Simulation summary

With LAK on r2SCAN geometries, we obtain for an O atom (bonded to 2 In and 1 Ga; 2.93 Å from the defect) at an O vacancy (charge 0; the missing O was bonded to 2 In and 1 Ga; nearest metals Ga at 1.5 Å, In at 1.8 Å, In at 2.4 Å, Zn at 3.2 Å and Zn at 3.2 Å) in amorphous InGaZnO4 (cooled at 3 K/ps) (remark: such values missed their lab check; a learned potential made the glass) a quadrupole coupling C_Q of ¹⁷O of 3.53 MHz.